Computed values

We ran r²SCAN on Zr5MgSb3 [P63/mcm] and found that its absorptive part of the interband relative permittivity at 0.5 eV is 68, its absorptive part of the interband relative permittivity at 0.75 eV is 47, its absorptive part of the interband relative permittivity at 1 eV is 36, its absorptive part of the interband relative permittivity at 1.25 eV is 28, its absorptive part of the interband relative permittivity at 1.5 eV is 27 and its absorptive part of the interband relative permittivity at 2 eV is 19.